Simulation summary

crystal; space group; theory; remark; result
hexagonal InSnSb; P63mc, hexagonal; DFT-r2SCAN; without LO-TO splitting; highest zone-center phonon frequency 136 cm⁻¹
RbCrVCl6; P312; DFT (LDA); -; net magnetic moment 0.67 μB per atom